DFT results

| formula | symmetry | system | functional | remark | result | observed |
|---|---|---|---|---|---|---|
| TiVWN3 | Amm2 | (010) surface, 7.1 Å film | DFT-PBE | - | DOS within ~0.2 eV of E_F 0.534 states/eV per atom | - |
| Pb3SSeTe | P3m1 | - | DFT-PBEsol | doubtful: it includes the strain energy of another functional's geometry | E_form -0.46 eV/atom | - |
| AlAs | - | (10-10) film, about 14 Å thick, with Sb for the outermost As | DFT-HSE06 | - | computed direct band gap 1.471 eV | - |
| Ge2SbGaTe5 | P3m1 | V_Te[0] (next to 6 Ge), 36-atom cell, from the pure elements | rev-vdW-DF2 | - | defect formation enthalpy ΔH_f 1.38 eV | - |
| VSnO4 | Cmmm | (100) surface, 13.0 Å film | vdW-DF-C09 | - | net magnetic moment μ 0.17 Bohr magnetons per atom | - |
| YSc2InN4 | P4mm | V_N[0] (next to 1 In, 1 Sc and 4 Y), 32-atom cell | DFT-PBE | - | avg. 1NN radial relaxation around the defect (+ outward, − inward) 0.034 Å; maximum atomic displacement in the host lattice 0.141 Å | - |
| MgCd2ZnS4 | P3m1 | - | DFT-PBE | - | computed widest DOS gap near the Fermi level E_F 1.710 eV; computed HOMO-LUMO gap 1.710 eV | - |
| AlNb2 | P63/mmc | V_Al[0], 36-atom cell | DFT-PBEsol | - | avg. 1NN radial relaxation around the defect (+ outward, − inward) -0.213 Å; maximum atomic displacement in the host lattice 0.746 Å | - |
| Zn3CdS2SeTe | Cm | - | PET-MAD-S 1.6 (machine-learned potential) | - | E_form -0.78 eV/atom | - |
| monoclinic HfO2 | P21/c | (010) surface, 10.3 Å film | DFT-HSE06 | doubtful: the cell's symmetry or starting geometry may have kept it from a lower structure | electron affinity χ 1.63 eV | HfO2 (phase not stated): electron affinity = 2.5 eV |
| RbLaO2 | R-3m | (11-20) surface, 7.5 Å film | DFT-PBE | - | specific surface energy 0.65 J m⁻² | - |
| body-centered cubic Mo | - | (110) surface, 6.7 Å film | DFT-r2SCAN | - | specific surface energy 3.16 J m⁻² | Mo (Im-3m): mean surface energy = 1.96 J/m² (solid at melting point) |